First-principles data

L10 ZnPt, -1% isotropic strain within the (001) plane by LDA -> density of states within about 0.2 eV of the Fermi level 0.216 states/eV per atom, mean Fermi velocity 11.61 10⁵ m/s, energy relative to the unstrained cell 1.636 meV/atom
tetragonal manganese dioxide (MnO2) [P4_2nm] by GGA-PBE -> lattice constant a 4.438 Å, lattice constant c 2.870 Å, density 5.106 g/cm³, mean distance to the nearest neighbour 1.870 Å [experimental value: MnO2 (phase not stated): density = 5.03 g/cm³ (given as specific gravity)]